Computed values

ordered Si₀.₁₂₅Ge₀.₈₇₅ (#115) (-2% uniaxial strain parallel to [110]) was studied in HISS, where its calculated bandgap equals 0.9 eV.
CdCN₂ (#166) was studied in HSE06, where its calculated bandgap equals 3.6 eV.